{"compound": "α-cristobalite SiO2(101) slab with 4.9 single Si–OH groups per square nanometer of surface", "system": "reaction O-SiH(NMe2)2* + H2O → O-Si(NMe2)2(OH)* + H2 (co-reactant's ligand exchange; following O-H* + SiH(NMe2)3 → O-SiH(NMe2)2* + HNMe2; the grafted Si is bonded to one O of the surface), 1.63 nm² surface cell", "method": "r2SCAN+rVV10", "remark": "not checked against measurements; includes a rearrangement after desorption", "volatile by-product desorption energy [eV]": -0.37}